Calculated properties

Crystal  Space group  Case  Method  Remark  Result
HZO  #7  complex formed by a silicon atom occupying a hafnium lattice site and a nitrogen atom occupying an oxygen lattice site, polar orthorhombic phase, Hf and Zr in alternate (001) planes, charge +3, on the O site with 2 Hf at 2.04 to 2.13 Å and 1 Zr at 2.17 Å, atom: N with 2 O at 1.46 to 1.47 Å and 1 Si at 1.81 Å, part of the defect  HSE06 ΔSCF on r²SCAN geometries  such values missed their lab check  N 1s core-level shift with respect to N_O in the -1 charge state 6.37 eV
bare Ru(0001)  -  band of the symmetric Mo-O stretch of O bonded to Mo and Ru (one mode per cell) at the reacting site before the step MoO2Cl* → MoO2* + Cl* (earlier: MoO2Cl2 dissociates at its bond to Cl), 1.0 nm² cell  DFT (PBEsol)  -  average length of the stretching bonds 1.782 Å
interstitial Cl in the W(110) subsurface  -  1.8 × 10¹⁴ Cl atoms/cm², most stable position in the 2.15–4.3 Å depth range  rev-vdW-DF2  this method missed its lab check on pure metals; metastable, as a structure with a displaced host atom lies over 1 eV lower  ΔE_abs(Cl) vs. HCl(g) − ½ H2(g) (< 0 exothermic) 8.13 eV
an O vacancy with added H near the interface of SiO2 on Si0.75Ge0.25(001) strained to Si  -  1.8 Å into the amorphous SiO2 from interface 1  hybrid DFT (HSE06)  one site in one model; its depth differs with its charge  M_tot (spin) for charge state 0 1 Bohr magnetons; d(H–Si), shortest bond of the H atom, q = 0 1.460 Å; IAO charge of the H atom, charge state 0 -0.19 e; largest atomic Hirshfeld spin population, on Si, charge state 0 0.56 Bohr magnetons
antimonselite (antimony selenide)  -  gold atom occupying an antimony lattice site, 4c Wyckoff site, 6 Se neighbors, mean distance 2.95 Å  r²SCAN+rVV10 with HSE06 band edges  a charge may not be stable; a further charge may be stable  highest thermodynamically stable charge state 4 e
Al(CH3)2F* dissociation into Al(CH3)F* and CH3* on the Al/Co-terminated CoAl(110) surface  -  -  RPBE//rev-vdW-DF2  -  transition-state energy relative to the adsorbed reactant 0.36 eV; E_TS relative to the gas-phase reactant -0.11 eV
cubic gold  #225  unsupported 5-nm-thick nanosheet with (111) faces, made, 21-atomic-layer-thick film  DFT (r2SCAN)  -  geometry-optimised interlayer separation (layers 1 and 2 from the top) 2.415 Å; geometry-optimised interlayer separation (layers 2 and 3 from the top) 2.365 Å; geometry-optimised interlayer separation (layers 3 and 4 from the top) 2.368 Å
In–N bond cleavage in In(OH)2(H2O)-NHIn(OH)2(H2O) (a cluster model of InN) by H3PO4 in aqueous solution  -  3 added explicit waters, c(etchant) = 1 mol/L, via initial addition of the new group to the metal  ωB97M-V/SMD//B3LYP-D4  this method missed its lab check; the metal has fewer neighbors than in many solids, so may react far more easily than its film; the metal may hold too few waters; ωB97M-V's barriers on metals are below measured ones; forms with a further bridge, which can be much lower, were left out  gas-phase ΔE_el part of the activation Gibbs energy at 25 °C 57.9 kJ/mol; continuum solvation contribution to the Gibbs energy of activation at 25 °C 18.4 kJ/mol; zero-point correction to the Gibbs free energy barrier at 25 °C -1.9 kJ/mol; ΔH_therm contribution to ΔG‡(25 °C) -2.0 kJ/mol; entropy term (-TΔS) of the free energy barrier at 25 °C 4.2 kJ/mol
the reaction SiN(C(CH3)(NCH3))(CH3)* → Me-amd* + Si* on Ni/Si-terminated NiSi(010) (axes b < a < c)  -  Me-amd: N,N'-dimethylacetamidinate  r²SCAN+rVV10//rev-vdW-DF2  not checked against measurements  reaction energy with each species adsorbed separately -0.53 eV
amorphous SnO2  -  one Kr atom, at one cell's bottleneck, in a ring of 5 Sn and 5 O atoms, centred 1.62 Å from the nearest atom of the undisturbed glass, closest contact Kr to O 2.47 Å  r²SCAN on r²SCAN+rVV10 geometries  not checked against measurements; a learned potential made the glass; bonds of the glass change  permeation activation energy E_P (maximum along the most favorable pathway through the glass, measured from the free gas) 5.41 eV; E_TS − E_min for diffusion (TS: highest point of the easiest path through the glass, min: lowest-energy site) 4.71 eV
product complex of the gas-phase silylation MnCp2 + SiH4 → Mn(SiH3)Cp + CpH  -  sextet  ωB97M-V//ωB97X-D3(BJ)  not checked against measurements; a ground state's spin is unsure  H(298 K) − ΣH(free reactants, 298 K) 73.7 kJ/mol
2H-WS2  P63/mmc  N on S's site next to interstitial H, 2H polytype, at the measured lattice, charge 0, C3v symmetry, local vibrational mode: the highest of 4, mainly a stretch of N-H  DFT (PBEsol)  -  harmonic frequency 3358 cm-1
a Si dangling bond (backed by two Si and one O) near the interface of HfSiO4 on Si(001)  -  0.6 Å into the Si from interface 2, the lower (001) face of Si against HfSiO4, total charge 0, reaction: Si-H → bare Si + H on a nearby anion  DFT (r2SCAN)  one path at one site in one model; only H's modes are counted, with one too many at the saddle; the same calculation in HSE06 missed its lab check  change in forward barrier height due to zero-point energy, for hydrogen 0.047 eV; ZPE correction to the forward barrier (D) 0.033 eV; ZPE(transition state) − ZPE(final state) for hydrogen -0.046 eV; ZPE(transition state) − ZPE(final state) for deuterium -0.032 eV; ΔE_ZPE (reaction, H) 0.093 eV; zero-point energy correction to the reaction energy, with deuterium 0.065 eV
thermal ALD MoSi2 (substrate: hexagonal MoSi2(10-11), termination: Si, pulse order: MoOCl4, SiH3N(CH3)2)  -  doses: 10 Pa for 2 s then 100 Pa for 10 s, with 5 s purges  a mean-field microkinetic model on r²SCAN+rVV10//rev-vdW-DF2 (worse than guessing on published processes)  this model missed its lab check; some by-products' volatility is assumed; saturation is unsure, as dense layers rebuild the surface; no growth of MoSi2; that may be false, as this functional puts deposition too far uphill; the amount may depend on the film's assumed reach  net areal density of Mo atoms added per cycle at 400 °C -0.0092 atoms/nm²; net areal density of Si atoms added per cycle at 400 °C -0.018 atoms/nm²
the gas-phase ligand exchange Ni(CH2CHCH2)Cp + Ga(CH3)3 → Ni(CH3)Cp + Ga(CH2CHCH2)(CH3)2  -  -  ωB97X-D3(BJ)  -  reacting Ni-C bond length in reactant 1 1.94 Å; BO_Mayer(Ni–C) of the reacting bond in reactant 1 1.96; Ni partial charge in the first reactant (Hirshfeld scheme) 0.10 e; R_Ga–C (reacting bond in reactant 2) 1.97 Å; BO_Mayer(Ga–C) of the reacting bond in reactant 2 1.03; Hirshfeld (stockholder) charge of gallium in the second reactant 0.52 e
reaction Rh(CH2CHCHCH2)(Cp)* → Rh(CH2CHCHCH2)* + (Cp)* on Rh(111) precovered with 7.6 CO per nm²  -  1.57 nm² surface supercell  harmonic transition-state theory on optB88-vdW//rev-vdW-DF2  the same calculation in rev-vdW-DF2 missed its lab check on clean surfaces' barriers; an adsorbate's ring lies on the surface, and has nearly left its metal; may be too fast, as any rise to the separated fragments isn't counted  log10 of the rate constant of the forward reaction in s⁻¹ at 200 °C 13.0; log10 of the rate constant of the forward reaction in s⁻¹ at 300 °C 13.1; log10 of the rate constant of the forward reaction in s⁻¹ at 400 °C 13.1
amorphous phase of In-Ga-Zn-O with 5:1:6 cation stoichiometry  -  O atom (bonded to 2 In and 2 Zn; 3.89 Å from the defect) at an O vacancy with one H 3.3 Å away (charge -1; as H on metal; the missing O was bonded to 2 In and 2 Zn; the metals nearest to the vacant site are In at 1.6 Å, Zn at 1.8 Å, Zn at 2.0 Å, Zn at 2.3 Å and Zn at 3.6 Å)  DFT (r2SCAN)  not checked against measurements; a learned potential made the glass; it may ionize in a larger cell; metals trap two of the electrons, and in HSE06 such forms are almost never as stable as charge +1; without the cell's charged background, about 0.2 eV higher per unit of positive charge; with the core hole its sign may differ  initial-state O 1s core-level shift (CLS) from the mean O binding energy in the defect-free film -0.02 eV; initial-state oxygen 1s core-electron binding energy minus that of the same atom without the defect -0.19 eV
(101)-oriented alpha-cristobalite SiO2 with 4.9 Q3 Si-OH surface sites per nm²  -  band of the rock of CH3 bonded to C (the higher in wavenumber of 2 such; one mode per cell) at the reacting site after the step O-H* + Hf(MeCp)2Me(OMe) → O-Hf(MeCp)Me(OMe)* + MeCpH, 1.6 nm² supercell  rev-vdW-DF2  such values missed their lab check in r2SCAN+rVV10; the product may have lower forms  harmonic vibrational frequency 1015 cm-1
bare, unpassivated (-111) surface of the monoclinic polymorph of HfO2  -  C atom (bonded to 3 H and Pt; one of 2 alike) of intact adsorbed Pt(MeCp)Me3, at a coverage of 0.76/nm²  r²SCAN on r²SCAN+rVV10 geometries  -  ground-state Bader charge of C -0.05 e; atoms-in-molecules (AIM) charge on C with the core vacancy present and its charge counted -1.01 e; adsorbate's uptake of Bader electrons in response to core ionisation (overstates the charge transfer) 0.09; spread of initial-state C 1s binding-energy shifts over like sites (maximum minus minimum) 0.24 eV
amorphous In-Ga-Zn oxide (In:Ga:Zn = 2:1:3)  -  H atom (of a hydroxyl; nearest O at 1.004 and 1.56 Å; its O has Zn at 1.97 Å (which has 4 O), In at 2.14 Å (6 O)) at interstitial H (charge -1; as a hydroxyl; nearest metals Zn at 2.3 Å, In at 2.5 Å, Zn at 2.6 Å, In at 2.8 Å and In at 2.8 Å)  LAK on r²SCAN geometries  such values missed their lab check, which had only other elements; a learned potential made the glass; it may ionize in a larger cell; metals trap two of the electrons, and in HSE06 such forms are almost never as stable as charge +1  ²H quadrupole coupling C_Q (eQV_zz/h) 0.177 MHz; asymmetry parameter η of the electric field gradient tensor 0.15
amorphous Ga-Zn oxide (Ga:Zn = 1:1)  -  O atom (neighbours Ga at 1.85 Å (which has 4 O), Ga at 1.88 Å (5 O), Zn at 1.95 Å (4 O)), defect-free, quenched sample 1, 1 eV broadening, energy scale calibrated to ZnO's measured peak  r²SCAN with a full core hole  such values missed their lab check; a learned potential made the glass  leading-edge position of the O K-edge XAS at σ_abs = 0.25 Mb 532.79 eV; center of gravity of the O K-edge absorption from 528 to 548 eV 538.98 eV; energy position of peak 1 of 3 in the O K-edge X-ray absorption near-edge structure 534.5 eV; E_peak (O K-edge XAS, 2nd of 3 peaks) 537.7 eV; O K-edge XANES peak position (peak 3 of 3) 540.0 eV
amorphous In-Ga-Zn oxide (In:Ga:Zn = 10:1:1)  -  O atom (bonded to 3 In; 3.36 Å from the defect) at an O vacancy (charge 0; the missing O was bonded to 3 In and 1 Zn; nearest metals In at 2.1 Å, In at 2.1 Å, Zn at 2.6 Å, In at 2.9 Å and Zn at 3.7 Å)  DFT (r2SCAN)  not checked against measurements; a learned potential made the glass; with the core hole its sign may differ  initial-state O 1s core-level shift (CLS) from the mean O binding energy in the defect-free film -0.47 eV; initial-state oxygen 1s core-electron binding energy minus that of the same atom without the defect -0.01 eV
rhombohedral lanthanum aluminate  #167  complex formed by a strontium atom occupying a lanthanum lattice site and a hafnium atom occupying an aluminum lattice site, lowest-energy configuration for each charge state  DD-r²SCAN  rough, as the host's stress is far from linear; not checked against measurements  lowest principal elastic dipole moment at charge 0 (positive sign: defect expands the lattice) 19.3 eV; intermediate eigenvalue of the elastic dipole tensor in charge state 0 (positive for lattice expansion) 20.4 eV; elastic dipole tensor, max. principal value (q = 0, > 0 for expansion) 21.4 eV
Mg on Ga's site near the interface of amorphous Al2O3 on amorphous InGaZnO4  -  0.2 Å into the amorphous InGaZnO4 from interface 2, at a site bonded to 5 O, Fermi level at the VBM of amorphous InGaZnO4, against hcp Mg and α-Ga  DFT (r2SCAN)  one site in one model; not checked against measurements  formation energy of the defect with charge q = +1 -1.46 eV; formation energy of the defect with charge q = 0 -0.74 eV; formation energy of the defect with charge q = -1 0.07 eV
a-In-Zn-O (cation ratio In:Zn = 1:1)  -  pristine structure  r²SCAN with semicore states  such values missed their lab check, which had only other elements; a learned potential made the glass  site-averaged absolute QCC (C_Q) of In-115, mean across 7 quenched structures 215 MHz; lowest per-sample mean magnitude of the ¹¹⁵In nuclear quadrupole coupling constant C_Q across 7 quenched samples 193 MHz; average absolute indium-115 quadrupole coupling constant C_Q (largest of 7 quenched samples) 224 MHz; sample-to-sample 1σ of the mean ¹¹⁵In quadrupolar coupling strength C_Q, 7 quenched samples 11 MHz
initially clean TiN(100) surface with Cl added to a coverage of 1.4 × 10¹⁴ cm⁻²  -  recoil ejection of TiCl from the surface, 0.71 nm² cell, 0 K, initial velocity along the outward normal given to the whole TiCl unit, which is anchored by 5 Ti-N bonds and whose Ti sits 2.35 Å below the top atom  RPBE on r²SCAN geometries  not checked against measurements  energy to remove a neutral TiCl fragment to infinity without any relaxation 7.53 eV
intermediate in the aqueous cleavage of the Si-C bond of SiF3-CH3 (a cluster model of a low-k organosilicate) by H3PO4  -  3 further explicit waters, etchant at 1 mol/L, associative path; at this point: adduct  B3LYP-D4/C-PCM  -  interatomic distance between Si and O in the new bond 1.883 Å; angle between the newly bound group and the leaving group at the reaction center 90 degrees
rock-salt magnesium oxide  -  complex formed by a nitrogen atom occupying an oxygen lattice site and a lithium atom occupying a magnesium lattice site, charge +3, spin 1/2, about Cs symmetry, nucleus: Mg with 6 O at 2.03 to 2.38 Å, 3.3 Å from the atom with the most spin, mean of 2 alike  DD-PBE0 on HSE06 geometries  the isotropic part lacks core polarization  A_iso(²⁵Mg) -0.39 MHz; b(²⁵Mg) = (A∥ − a)/2 -0.21 MHz
β-Si3N4(0001) with 6.0 NH2 and 6.0 NH per nm²  -  band of the N-H stretch of hydrogen-bonded NH2 bonded to Si (the lower in wavenumber of 2 such; one mode per cell) at the reacting site before the step N-H* + N-Hf(NH2)3* → (N)2Hf(NH2)2* + NH3 (earlier: HfCl4 binds at N-H and loses Cl as HCl, then NH3 replaces the grafted group's Cl with NH2, releasing HCl (three times)), 1.5 nm² cell  DFT (PBEsol)  -  average length of the stretching bonds 1.046 Å
amorphous Ga-Zn oxide (Ga:Zn = 2:1)  -  Ga atom (bonded to 4 O at 1.83 to 1.93 Å), defect-free, quenched sample 6  r²SCAN with semicore states  such values missed their lab check; a learned potential made the glass  ⁷¹Ga QCC (C_Q) 21.0 MHz
amorphous phase of In-Ga-Zn-O with 5:1:3 cation stoichiometry  -  O atom (bonded to 1 In and 2 Zn at 1.90 to 2.00 Å), melt-quench model no. 6, without defects  r²SCAN with semicore states  such values missed their lab check; a learned potential made the glass  ¹⁷O QCC (C_Q) 4.10 MHz
Ir(111)-(2×2)-O (θ = 1/4, fcc sites)  -  surface Ir atom (bonded to 9 Ir, and to Cl of the adsorbate; 1.2 Å below the adsorbate-free surface's top heavy atom; one of 2 alike) beside intact adsorbed SnCl4, at a coverage of 0.98/nm²  PBEsol ΔSCF on r²SCAN+rVV10 geometries  its lab check passed, but had no case like this; at best metastable, as a reacted form is lower  Ir 4f7/2 binding energy (referenced to the Fermi level, calibrated to one measured line) 60.50 eV; Ir 4f7/2 core-level shift with respect to the substrate line -0.31 eV